Q: What does DFT-r2SCAN give for Ti3V3Pt2 [Pmm2, #25]?
A: The DOS at E_F with SOC is 0.56 per eV per atom and the E_coh with spin-orbit coupling is 5.38 eV atom⁻¹.

Task: estimate the DFT-r2SCAN result for Zr8Te2S [C2/m, #12].
Answer: DOS at E_F with SOC 0.62 per eV per atom

Task: estimate the DFT-r2SCAN result for Ti4C3Sb [P63/mmc, #194].
Answer: DOS at E_F with SOC 0.27 per eV per atom

Q: What does DFT-r2SCAN give for La2TiPd4Sb3 [P-4m2]?
A: The DOS at E_F with SOC is 0.42 per eV per atom.

Q: What does DFT-r2SCAN give for Nb5Mo4Ir [P4/mmm]?
A: The DOS at E_F with SOC is 0.54 per eV per atom.

Task: estimate the DFT-r2SCAN result for La2Pt3Al4Si2 [Cmmm].
Answer: DOS at E_F with SOC 0.45 per eV per atom and E_coh with spin-orbit coupling 5.33 eV atom⁻¹

Task: estimate the DFT-r2SCAN result for Mg3IrAg2 [Cmmm, #65].
Answer: DOS at E_F with SOC 0.32 per eV per atom

Q: What does DFT-r2SCAN give for Y3Au7Si4 [C2/m, #12]?
A: The DOS at E_F with SOC is 0.28 per eV per atom.

Task: estimate the DFT-r2SCAN result for WCrP2 [Imm2, #44].
Answer: DOS at E_F with SOC 0.29 per eV per atom and E_coh with spin-orbit coupling 4.87 eV atom⁻¹

Q: What does DFT-r2SCAN give for TaWO6 [Fm-3m]?
A: The DOS at E_F with SOC is 0.32 per eV per atom and the E_coh with spin-orbit coupling is 6.36 eV atom⁻¹.

Task: estimate the DFT-r2SCAN result for GdURu2 [P4/mmm].
Answer: DOS at E_F with SOC 0.61 per eV per atom

Task: estimate the r²SCAN+rVV10 result for PdTe2 [C2/m, #12].
Answer: DOS at E_F with SOC 0.48 per eV per atom

Q: What does DFT-r2SCAN give for Ca3PdAu2Sn3 [P-62m, #189]?
A: The DOS at E_F with SOC is 0.54 per eV per atom.

Q: What does DFT-r2SCAN give for U6Ni [I4/mcm, #140]?
A: The DOS at E_F with SOC is 1.90 per eV per atom.

Task: estimate the DFT-r2SCAN result for Ni3RuIr3 [P63/m, #176].
Answer: DOS at E_F with SOC 1.22 per eV per atom and E_coh with spin-orbit coupling 5.53 eV atom⁻¹

Task: estimate the DFT-r2SCAN result for Ca2Rh4InSb3 [P-4m2, #115].
Answer: DOS at E_F with SOC 0.53 per eV per atom

Q: What does DFT-r2SCAN give for Ce2NiIr [P21/m, #11]?
A: The DOS at E_F with SOC is 1.66 per eV per atom.

Task: estimate the DFT-r2SCAN result for Sc4SbN2S [P-6m2, #187].
Answer: DOS at E_F with SOC 0.54 per eV per atom

Q: What does DFT-r2SCAN give for Ba2Pd6AuBi [R-3]?
A: The DOS at E_F with SOC is 0.27 per eV per atom.

Q: What does r²SCAN+rVV10 give for RbTlPSe4 [P21/m, #11]?
A: The DOS at E_F with SOC is 0.59 per eV per atom.

Q: What does DFT-r2SCAN give for Pt15Zn4Sn [P4/mmm, #123]?
A: The DOS at E_F with SOC is 0.87 per eV per atom.

Q: What does DFT-r2SCAN give for Ni2PtAu [P4/mmm, #123]?
A: The DOS at E_F with SOC is 0.97 per eV per atom.

Q: What does r²SCAN+rVV10 give for Cs2Np2Se5 [Cmce, #64]?
A: The DOS at E_F with SOC is 0.15 per eV per atom.

Q: What does DFT-r2SCAN give for Ba7Au4O [C2/m, #12]?
A: The DOS at E_F with SOC is 0.71 per eV per atom.

Q: What does DFT-r2SCAN give for MgIr2Ga2 [P4/mbm]?
A: The DOS at E_F with SOC is 0.25 per eV per atom.

Q: What does DFT-r2SCAN give for Mg2RhBi [P4/mmm]?
A: The DOS at E_F with SOC is 0.29 per eV per atom.

Task: estimate the DFT-r2SCAN result for Ti3NiRhIrGa3 [P-6, #174].
Answer: DOS at E_F with SOC 0.20 per eV per atom

Q: What does DFT-r2SCAN give for Ta2Nb7 [C2/m, #12]?
A: The DOS at E_F with SOC is 1.35 per eV per atom and the E_coh with spin-orbit coupling is 6.61 eV atom⁻¹.

Q: What does DFT-r2SCAN give for Y2Ni2Te [P-6m2, #187]?
A: The DOS at E_F with SOC is 0.87 per eV per atom.

Q: What does DFT-r2SCAN give for Au6Ge2Sb [C2/m, #12]?
A: The DOS at E_F with SOC is 0.36 per eV per atom.

Task: estimate the DFT-r2SCAN result for CaRhIrGe2 [I-4m2].
Answer: DOS at E_F with SOC 0.26 per eV per atom

Task: estimate the r²SCAN+U result for Ra2YbMoO6 [R-3m, #166].
Answer: DOS at E_F with SOC 0.33 per eV per atom